Simulation summary

PBEsol0 predicts that RbYO2 (R-3m) has a calculated band gap of 5.84 eV.